At the r2SCAN meta-GGA level, Y5BSe4 [I4/m] shows a heat of formation of -1.80 eV atom⁻¹.
At the DFT-LDA level, Si2HCl5 [P21/c] (remark: doubtful: it includes the strain energy of another functional's geometry) shows a heat of formation of -1.07 eV atom⁻¹.
At the rVV10 level, C4H3N3 [Pc] (at 1.5 GPa) (remark: without LO-TO splitting) shows a highest Γ-point phonon frequency of 3200 cm-1.
At the r2SCAN meta-GGA level, Al5P2AsSb2 [R3m] shows a volume of 24.4 Å3/atom.